Computed values

formula  space group  system  functional  electronic DOS in a window of about ±0.4 eV centered on the Fermi energy [states/eV per atom]
Pt₄S₃Se₅  P3m1, No. 156  P_S (site 1 of 3), site fraction 1/9  rev-vdW-DF2  0.203